Simulation summary

We ran HSE06-D3(BJ)//r2SCAN+rVV10 on the reaction O-H* + SiI4 → O-SiI3* + HI (first ligand exchange) on amorphous SiO2 with 4.1 × 10¹⁴ OH groups/cm² (1.45 nm² cell) (remark: one patch of a glass that a learned potential made) and found that its calculated gap of the thin slab with its surface states (before the step) is 7.32 eV, its highest occupied level of the slab (before the step, relative to vacuum) is -9.09 eV, its lowest unoccupied level of the slab (before the step, relative to vacuum) is -1.78 eV, its calculated gap of the thin slab with its surface states (at the transition state) is 2.89 eV, its calculated gap of the thin slab with its surface states (after the step, with any gaseous product gone) is 4.71 eV and its highest occupied level of the slab (after the step, with any gaseous product gone, relative to vacuum) is -7.38 eV. When the etch step (*Si)(*SiH)SiI2 + HI(g) → (*Si)SiI3 + *SiH2 (HI breaking the Si-Si chain bond; once the site has reacted with 1 HI) on H-covered Si(110) with one adatom bound to each topmost Si (1.25 nm² cell) is calculated with HSE06-D3(BJ)//r2SCAN+rVV10 (remark: its k-points omit Γ, so the gap may be too wide), the calculated gap of the thin slab with its surface states (before the step) is 2.21 eV, the highest occupied level of the slab (before the step, relative to vacuum) is -5.83 eV and the lowest unoccupied level of the slab (before the step, relative to vacuum) is -3.62 eV.